Calculated properties

[r²SCAN] Mo7Li5Si4N18 [P3m1], (0001)-oriented surface: surface energy = 0.04 J/m2
[r²SCAN] In3Zr [I4/mmm], H interstitial: binding energy of a single interstitial H atom = -0.31 eV, change in cell volume induced by one extra hydrogen atom = 2.9 Å3, change in total magnetic moment of the cell on adding one H atom = 0.00 μ_B